| Crystal | Case | Theory | Remark | Lower bound on log10 of the ratio of uptake rates, Ru(0001) to SiOCH, at 150 °C | Lower bound on log10 of the ratio of uptake rates, Ru(0001) to SiOCH, at 250 °C | Lower bound on log10 of the ratio of uptake rates, Ru(0001) to SiOCH, at 350 °C | Upper limit of log10 of the uptake rate on Ru(0001) over that on SiOCH at 150 °C | Upper limit of log10 of the uptake rate on Ru(0001) over that on SiOCH at 250 °C | Upper limit of log10 of the uptake rate on Ru(0001) over that on SiOCH at 350 °C |
|---|---|---|---|---|---|---|---|---|---|
| bare Ru(0001) against SiOCH (modelled by methylated amorphous SiO2 with 2.8 Si-CH3 and 1.4 OH per nm²) | initial uptake of tricarbonyl(1,3-cyclohexadiene)ruthenium after the inhibitor acetic acid (100 Pa; a layer with a one-molecule gap in each cell wherever it stays, which leaves SiOCH with none), precursor partial pressure 10 Pa | transition-state theory on rev-vdW-DF2//r2SCAN+rVV10 (no better than guessing on published processes) | this method missed its lab check on sticking probabilities; first steps on ideal surfaces, not a film's selectivity; one patch of a glass that a learned potential made; the limits are for a further step that takes 1 s or no time; the slab may have a lower form; this approach missed its lab check on selectivity; uptake on Ru(0001) is rough | -10.4 | -8.7 | -7.5 | -7.9 | -6.9 | -6.1 |